DFT results

[Ce(C6H5O7)(H2O)5]+ in water, dodecahedral, singlet, ligand bound by 1 alcohol O and 2 carboxyl O, protonated at carboxyl O; ligand, in any protonation state: citrate | B3LYP-D4/C-PCM with no outer waters | bond length from Ce to the ligand's alcohol O: 2.096 Å | shortest bond length from Ce to the ligand's carboxyl O: 2.275 Å | longest bond length from Ce to the ligand's carboxyl O: 2.391 Å | shortest bond length from Ce to water: 2.502 Å | longest bond length from Ce to water: 2.560 Å